Calculated properties

orthorhombic FeNiPd4 (No. 65)
functional: r²SCAN
average Bader volume per Fe atom: 10.1 Å³
average Bader volume per Ni atom: 11.0 Å³
average Bader volume per Pd atom: 15.5 Å³

tetragonal RaLaCuO2(BO3) (No. 100)
functional: r2SCAN+U
net magnetization: 0.00 μB/atom

LaZnC (C2/m)
functional: r²SCAN
net magnetization: 0.07 μB/atom

rhombohedral Sc4CoPt2Zn (No. 166)
functional: r²SCAN
electric field gradient (EFG) V_zz at cobalt nuclei: 0.37 ×10²¹ V/m²
asymmetry parameter η of the Co EFG tensor: 0.73
Co NQCC (absolute value): 3.74 MHz
highest-frequency Co NQR line: 0.755 MHz
electric field gradient (EFG) V_zz at zinc nuclei: -0.26 ×10²¹ V/m²
asymmetry parameter η of the Zn EFG tensor: 0.13

tetragonal Rb2TlV2F7 (No. 139)
functional: r2SCAN+U
E above hull: 31 meV atom⁻¹
D_calc: 5.22 g/cm^3
ΔH_f (incl. SOC): -2.841 eV atom⁻¹

tetragonal LiTlZn2O4 (No. 121)
functional: r2SCAN shifted to the HSE06 gap
calculated absorption onset relative to the band gap: 0.01 eV
direct absorption onset at α = 10 μm⁻¹: 2.31 eV
direct optical absorption coefficient α at λ = 589 nm: 7.9 per μm
photovoltaic efficiency limit of a 0.5 μm film from direct optical transitions: 25.8 %

C2H7GdO8S (P-1)
functional: r2SCAN+rVV10
hole effective mass m_h* at 12° from [100]: 13 m_0
m* of holes at 14° from the c-axis: 32 m_0

tetragonal La2ScAu4Al3 (No. 115)
functional: r²SCAN
CIELAB lightness L*: 79
colour parameter a*: 0.00
CIELAB yellow-blue coordinate b*: 4
CIELAB chroma: 4